Calculations on Rb2CrI2Cl2 (space group Cmce) with r2SCAN+U+rVV10 yield a ΔEf of -1.60 eV atom⁻¹.
Calculations on Ta3As (space group C2/c) with r2SCAN yield a ΔEf of -0.39 eV atom⁻¹.
Calculations on Na2(NH3)8P3H3 (space group P21/m) with r2SCAN+rVV10 yield a ΔEf of -0.36 eV atom⁻¹.
Calculations on niobium(IV) sulfide (space group No. 187) with r2SCAN+rVV10 yield a ΔEf of -1.20 eV atom⁻¹. Measurements on NbS2 (phase not stated) find a formation enthalpy of -356 kJ/mol, or -1.23 eV/atom (298.15 K).
Calculations on Cs3AgPo (space group P63/m) with r2SCAN+rVV10 yield a ΔEf of -0.64 eV atom⁻¹.
With r2SCAN, we obtain for Pd4Cu3Ge2 (space group No. 12) a ΔEf of -0.27 eV atom⁻¹.
Calculations on CaCrCuAs2 (space group No. 119) with r2SCAN yield a ΔEf of -0.60 eV atom⁻¹.
Calculations on BaScB12 (space group No. 225) with r2SCAN yield a ΔEf of -0.36 eV atom⁻¹.
With r2SCAN+rVV10, we obtain for Tl3YAc2Te6 (space group No. 12) a ΔEf of -1.29 eV atom⁻¹.
With r2SCAN, we obtain for Ba2Mg4Zn3In (space group No. 115) a ΔEf of -0.16 eV atom⁻¹.
Calculations on RbBa(CO3)F (space group No. 187) with r2SCAN yield a ΔEf of -2.56 eV atom⁻¹.
With r2SCAN, we obtain for Nb6GaSb (space group No. 200) a ΔEf of -0.28 eV atom⁻¹.
With r2SCAN+rVV10, we obtain for BaTcBr6 (space group C2/m) a ΔEf of -1.27 eV atom⁻¹.
Calculations on Ba2Pd6InSi (space group No. 166) with r2SCAN yield a ΔEf of -0.66 eV atom⁻¹.
Calculations on Ce2Os2Si2C (space group No. 12) with r2SCAN yield a ΔEf of -0.74 eV atom⁻¹.
Calculations on Tl2SmErSe4 (space group No. 10) with r2SCAN+rVV10 yield a ΔEf of -1.60 eV atom⁻¹.
Calculations on Zr8FeIr3 (space group No. 21) with r2SCAN yield a ΔEf of -0.55 eV atom⁻¹.
Calculations on ZrZn3 (space group No. 194) with r2SCAN yield a ΔEf of -0.32 eV atom⁻¹.
Calculations on Ca6InN5 (space group No. 193) with r2SCAN yield a ΔEf of -0.80 eV atom⁻¹.
Calculations on Fr2InGaI6 (space group Fm-3m) with r2SCAN+rVV10 yield a ΔEf of -1.04 eV atom⁻¹.
Calculations on MgNb5Ru6 (space group No. 71) with r2SCAN yield a ΔEf of -0.31 eV atom⁻¹.
Calculations on Ta4Ru5Sn (space group P4/mmm) with r2SCAN yield a ΔEf of -0.30 eV atom⁻¹.
Calculations on PdP2O7 (space group No. 14) with r2SCAN yield a ΔEf of -1.71 eV atom⁻¹.
With r2SCAN, we obtain for Sc5Ni4Cu (space group No. 123) a ΔEf of -0.43 eV atom⁻¹.
Calculations on La4AsPTe2 (space group No. 10) with r2SCAN+rVV10 yield a ΔEf of -1.91 eV atom⁻¹.
With r2SCAN, we obtain for LaPdCu4 (space group F-43m) a ΔEf of -0.26 eV atom⁻¹.
Calculations on Hf2Co2Ir2InAl (space group No. 115) with r2SCAN yield a ΔEf of -0.71 eV atom⁻¹.
With r2SCAN, we obtain for SrEuCmNbO6 (space group P-1) a ΔEf of -3.26 eV atom⁻¹.
Calculations on CsGaCr2O8 (space group No. 164) with r2SCAN yield a ΔEf of -1.97 eV atom⁻¹.
Calculations on Rb2CaTa2O7 (space group No. 139) with r2SCAN yield a ΔEf of -2.94 eV atom⁻¹.
Calculations on Fr4OsO4 (space group I4/m) with r2SCAN+rVV10 yield a ΔEf of -1.39 eV atom⁻¹.
Calculations on KTl2V3F12 (space group R-3m) with r2SCAN+U yield a ΔEf of -2.96 eV atom⁻¹.